Simulation summary

compound & space group & system & theory & remark & formation enthalpy [eV] \\
\hline
S5 Se3 Ta1 W3 & No. 1 & neutral antisite selenium on the sulfur sublattice (site 2 of 5), 24-atom supercell, referenced to the pure elements & HSE06+D3(BJ) & doubtful: it includes the strain energy of another functional's geometry & 0.47 \\
C4 Hf4 Nb1 & No. 87 & neutral neon in an interstitial position, 36-atom supercell, referenced to the pure elements & MACE-MPA-0 (machine-learned potential) & - & 0.05 \\
TaNi & P4/mmm & neutral Ni vacancy, 32-atom cell, Ni-rich & DFT-PBEsol & - & 2.36 \\
Cu9 Ge1 Zn2 & No. 123 & neutral germanium monovacancy, 48-atom supercell, referenced to the pure elements & DFT-HSE06 & doubtful: it includes the strain energy of another functional's geometry & 0.81 \\
K3NaZn2Sn2 & Pm & neutral Na vacancy, 32-atom cell, from the pure elements & MACE-MPA-0+D3(BJ) (machine-learned potential) & - & 0.82 \\
La3 P1 Se2 & No. 164 & neutral nitrogen in an interstitial position, 24-atom supercell, referenced to the pure elements & vdW-DF2 & doubtful & -1.27 \\
Au1 Hf4 S8 & No. 119 & neutral sulfur monovacancy (4-fold site), 26-atom supercell, referenced to the pure elements & r²SCAN+rVV10 & doubtful: it includes the strain energy of another functional's geometry & 1.96 \\
In4 Mg9 & No. 87 & neutral indium monovacancy, supercell of 39 atoms, under magnesium-rich conditions & DFT-HSE06 & doubtful: it includes the strain energy of another functional's geometry & 0.82 \\
Bi3 Ga3 Zr10 & No. 189 & neutral gallium monovacancy, 32-atom supercell, referenced to the pure elements & DFT-HSE06 & doubtful: it includes the strain energy of another functional's geometry & 4.10 \\
Cs2 Sb1 & No. 62 & neutral antimony monovacancy (11-fold site), supercell of 48 atoms, under cesium-rich conditions & PET-OMat-S+D3(BJ) (machine-learned potential) & - & 0.22 \\
hexagonal Pm$_2$O$_3$ & - & neutral promethium monovacancy, supercell of 30 atoms, under promethium-rich conditions & DFT-r2SCAN & - & 13.76 \\
MgCd2SeTe2 & P3m1 & neutral Mg vacancy (next to 3 Se and 1 Te), 36-atom cell, from the pure elements & MACE-MPA-0 (machine-learned potential) & - & 2.55 \\
Au3 Fr1 Rb2 & No. 123 & neutral gold monovacancy (next to 6 Au and 8 Rb), 24-atom supercell, referenced to the pure elements & DFT-HSE06 & doubtful: it includes the strain energy of another functional's geometry & 0.24 \\
C1 Cr1 N2 Ti2 & No. 71 & neutral nitrogen interstitial, 30-atom supercell, referenced to the pure elements & MACE-MPA-0 (machine-learned potential) & - & 2.83 \\
Y3Sc2In3N8 & Cm & neutral Y-on-In antisite (site 3 of 3), 32-atom cell, from the pure elements & SCAN+rVV10 & doubtful: it includes the strain energy of another functional's geometry & -4.09 \\
As2 Ga2 In5 P5 & No. 8 & neutral antisite gallium on the indium sublattice (site 3 of 5), 42-atom supercell, referenced to the pure elements & DFT-r2SCAN & - & -0.16 \\
Ti2Pd5 & P-1 & neutral Ti vacancy, 28-atom cell, Pd-rich & DFT-PBEsol & - & 0.90 \\
K2Sb2SeTe3 & P1 & neutral H interstitial, 32-atom cell, from the pure elements & DFT-PBEsol & - & 0.85 \\
Ba5SnS6 & C2/m & neutral Ba interstitial, 36-atom cell, from the pure elements & DFT-HSE06 & - & -0.35 \\
As6 Ga5 In3 P2 & No. 5 & neutral gallium monovacancy (site 4 of 4), 32-atom supercell, referenced to the pure elements & DFT-PBEsol & - & 3.18 \\
Sr2Pt3GaSi4 & P-4m2 & neutral Si vacancy (site 3 of 3), 30-atom cell, from the pure elements & DFT-PBEsol & - & 1.66 \\
BaScIrO6 & P312 & neutral Sc interstitial, 27-atom cell, from the pure elements & DFT (LDA) & doubtful: it includes the strain energy of another functional's geometry & -8.35 \\
LuSi2NbO8 & I-4 & neutral Si vacancy (site 1 of 2), 60-atom cell, from the pure elements & WC & doubtful: it includes the strain energy of another functional's geometry & 12.52 \\
Cl4 Fe1 Pd1 & No. 82 & neutral antisite iron on the palladium sublattice, 24-atom supercell, referenced to the pure elements & DFT-HSE06 & doubtful: it includes the strain energy of another functional's geometry & -1.74 \\
S2 Se1 Te3 Zn6 & No. 8 & neutral oxygen in an interstitial position, 36-atom supercell, referenced to the pure elements & MACE-MPA-0 (machine-learned potential) & - & -0.69 \\
Ge1 Si1 Sn2 & No. 122 & neutral antisite germanium on the tin sublattice, 32-atom supercell, referenced to the pure elements & DFT-HSE06 & doubtful: it includes the strain energy of another functional's geometry & 0.07 \\
Sb1 Sc1 Se2 Te1 & No. 1 & neutral selenium interstitial, 40-atom supercell, referenced to the pure elements & HSE06+D3(BJ) & doubtful: it includes the strain energy of another functional's geometry & 0.68 \\
Pb7S2Se2Te3 & C2/m & neutral Se-on-S antisite, 42-atom cell, from the pure elements & PET-OMAD-S (machine-learned potential) & - & 0.01 \\
stannite MgCu$_2$SnSe$_4$ & - & neutral antisite magnesium on the copper sublattice, 32-atom supercell, referenced to the pure elements & MACE-MPA-0 (machine-learned potential) & - & -1.64 \\
Mg2 Sc1 Y3 & No. 123 & neutral antisite scandium on the magnesium sublattice, 54-atom supercell, referenced to the pure elements & DFT-HSE06 & doubtful: it includes the strain energy of another functional's geometry & 0.50 \\
Pt2Cu3Al2 & R3m & neutral Al vacancy (next to 6 Al and 6 Cu), 28-atom cell, from the pure elements & DFT-PBEsol & - & 1.36 \\
Au1 La5 Pd2 & No. 140 & neutral antisite gold on the lanthanum sublattice (14-fold site), 32-atom supercell, referenced to the pure elements & DFT-HSE06 & doubtful: it includes the strain energy of another functional's geometry & -1.07 \\